Calculated properties

According to LDA on r2SCAN+rVV10 geometries, an unsupported 6-cation-layer Hf0.5Zr0.5O2 (101) slab cleaved from the tetragonal P42/nmc phase (indexed on a 3.6 × 3.6 × 5.2 Å cell, Hf and Zr in alternate planes, 1×2 cell, bare, doped with 2 La for Hf and 1 O vacancy per 90 Å² cell, dopants in the second cation layer at the face with the lower vacuum level before doping) (remark: the same calculation in r2SCAN+rVV10 missed its lab check; the doped film is only metastable with the dopants in the middle) has a seg. energy w.r.t. mid-film (negative means favorable) of -0.661 eV per La.

At the RPBE//rev-vdW-DF2 level, the reaction Ru(acac)2(CO)2(g) + Al(C2H5)3(g) → RuAl(s) + 3/2 CHCCCH(g) + 3 C2H4(g) + 6 CO(g) + 7 H2(g) (acac: acetylacetonate) (remark: this method missed its lab check, putting depositions too far uphill) shows a ZPE-uncorrected reaction energy (electronic energies only) of 14.42 eV, a thermodynamic driving force as ΔG of reaction at 200 °C, each gas at 1 bar of 1.81 eV, a thermodynamic driving force as ΔG of reaction at 300 °C, each gas at 1 bar of -0.37 eV and a thermodynamic driving force as ΔG of reaction at 400 °C, each gas at 1 bar of -2.55 eV.

According to r²SCAN, cubic CoAl (cobalt monoaluminide) [Pm-3m] (tensile loading in the [211] direction, uniaxial stress state) (remark: not checked against measurements; run without spin, though a magnetic state lies lower at the highest stress) has a nominal tensile strain at the stress maximum of 17.5 %.

At the PBE0-D3(BJ)/SMD//B3LYP-D4 level, the aqueous-phase water attack that cleaves the Si-C bond of a low-k carbon-doped oxide model (the Si(OH)3-CH3 cluster) (no additional explicit H2O molecules, 1 mol/L etchant, direct route without an adduct) (remark: this method missed its lab check; the change with temperature is unreliable) shows a decadic logarithm of the Eyring–Polanyi rate per bond in s⁻¹ at 80 °C in neat water of -18.0 and a decadic logarithm of the Eyring–Polanyi rate per bond in s⁻¹ at 160 °C in neat water of -13.3.